## adsorbed Nb cluster of size n = 6 on Ta(110), lowest form found, unreacted with the surface
GGA-PBEsol results
remark: the same calculation in r2SCAN+rVV10 missed its lab check
average adatom–adatom binding energy per atom of the cluster, isolated-adatom reference (positive = attractive): 0.77 eV
energy to remove one atom from the cluster as an isolated adatom: 0.98 eV
formation energy per atom with respect to bulk metal: 0.43 eV
E_4 + E_2 − EN (adsorbed clusters, N the total number of atoms): 1.09 eV
E_3 + E_3 − EN (adsorbed clusters, N the total number of atoms): 1.23 eV

## Fe_3/NiSi(010), bare surface, Pnma with b < a and b < c, lowest form found, including any reaction with the surface
RPBE results
remark: the same calculation in r2SCAN+rVV10 missed its lab check; may include a change of the surface itself; it reacts with the surface, and a lower structure may well be missing; the thin slab distorts; the surface is metastable, as it has a lower form
average adatom–adatom binding energy per atom of the cluster, isolated-adatom reference (positive = attractive): 0.17 eV
formation energy per atom with respect to bulk metal: -0.13 eV
E_bind per atom, free-atom reference (positive = stable): 4.40 eV

## 3-atom W cluster on H-terminated Ru(0001), H in fcc sites at full monolayer coverage, lowest form found, including any reaction with the surface
RPBE results
remark: the same calculation in r2SCAN+rVV10 missed its lab check; it reacts with the surface, and a lower structure may well be missing
average adatom–adatom binding energy per atom of the cluster, isolated-adatom reference (positive = attractive): 1.27 eV

## a 4-atom Fe cluster on monolayer WS2, lowest form found, unreacted with the surface
HSE06+D3(BJ)//r2SCAN+rVV10 results
remark: the same calculation in r2SCAN+rVV10 missed its lab check
average adatom–adatom binding energy per atom of the cluster, isolated-adatom reference (positive = attractive): 0.82 eV
E_bind per atom, free-atom reference (positive = stable): 1.60 eV

## Co_6 on TiN(111) terminated by a complete O layer in the sites of the next N layer, with one-third of the O atoms carrying H, lowest form found, unreacted with the surface
r2SCAN+rVV10 results
remark: this method missed its lab check; a larger cell may hold a lower, longer shape; rests on an intact structure that is metastable against reacting with the surface; an idealized termination
average adatom–adatom binding energy per atom of the cluster, isolated-adatom reference (positive = attractive): 1.17 eV
energy to remove one atom from the cluster as an isolated adatom: 2.06 eV
E_bind per atom, free-atom reference (positive = stable): 2.95 eV
E_4 + E_2 − EN (adsorbed clusters, N the total number of atoms): 2.82 eV
E_3 + E_3 − EN (adsorbed clusters, N the total number of atoms): 2.96 eV

## Nb3 cluster on H-terminated Si(111) (one H per top Si atom), lowest form found, including any reaction with the surface
r2SCAN+rVV10 results
remark: this method missed its lab check; it reacts with the surface, and a lower structure may well be missing
average adatom–adatom binding energy per atom of the cluster, isolated-adatom reference (positive = attractive): 1.38 eV

## a 5-atom Nb cluster on Al(111), lowest form found, unreacted with the surface
r2SCAN+rVV10 results
remark: this method missed its lab check; rests on an intact structure that is metastable against reacting with the surface
average adatom–adatom binding energy per atom of the cluster, isolated-adatom reference (positive = attractive): 1.54 eV
energy to remove one atom from the cluster as an isolated adatom: 1.86 eV
formation energy per atom with respect to bulk metal: 1.57 eV
E_bind per atom, free-atom reference (positive = stable): 5.19 eV
E_3 + E_2 − EN (adsorbed clusters, N the total number of atoms): 1.37 eV

## a 2-atom Sb cluster on θ-TaN(0001), with a full layer of NH in the places of the next N, lowest form found, unreacted with the surface
RPBE results
remark: the same calculation in r2SCAN+rVV10 missed its lab check; an idealized termination
average adatom–adatom binding energy per atom of the cluster, isolated-adatom reference (positive = attractive): 1.28 eV
energy to remove one atom from the cluster as an isolated adatom: 2.57 eV
E_bind per atom, free-atom reference (positive = stable): 1.46 eV

## cluster of 2 Zn atoms on a MoS2 monolayer, lowest form found, unreacted with the surface
rev-vdW-DF2 results
remark: the same calculation in r2SCAN+rVV10 missed its lab check
average adatom–adatom binding energy per atom of the cluster, isolated-adatom reference (positive = attractive): 0.05 eV
energy to remove one atom from the cluster as an isolated adatom: 0.11 eV
formation energy per atom with respect to bulk metal: 0.89 eV
E_bind per atom, free-atom reference (positive = stable): 0.21 eV

## a 4-atom Ti cluster on bare monoclinic HfO2(-111), lowest form found, unreacted with the surface
r2SCAN+rVV10 results
remark: this method missed its lab check; rests on an intact structure that is metastable against reacting with the surface
average adatom–adatom binding energy per atom of the cluster, isolated-adatom reference (positive = attractive): 0.83 eV
energy to remove one atom from the cluster as an isolated adatom: 1.12 eV
E_2 + E_2 − EN (adsorbed clusters, N the total number of atoms): 1.67 eV

## supported Ir_3 cluster on W(110) with a half-monolayer (2×1) adlayer of O in 3-fold hollows, lowest form found, including any reaction with the surface
GGA-PBEsol results
remark: the same calculation in r2SCAN+rVV10 missed its lab check; may include a change of the surface itself; it reacts with the surface, and a lower structure may well be missing
average adatom–adatom binding energy per atom of the cluster, isolated-adatom reference (positive = attractive): 0.15 eV

## Mg_5 cluster on the clean InP(110) surface, lowest form found, unreacted with the surface
GGA-PBEsol results
remark: the same calculation in r2SCAN+rVV10 missed its lab check; the intact adatom is only metastable; a larger cell may hold a lower, longer shape; the flat form isn't level
average adatom–adatom binding energy per atom of the cluster, isolated-adatom reference (positive = attractive): -0.04 eV